First-principles data

1. monoclinic Pu2PaCs3S6 (C2/m): r²SCAN+rVV10 bulk modulus 40 GPa
2. triclinic BaCuC2O6 (P-1): DFT-r2SCAN bulk modulus 40 GPa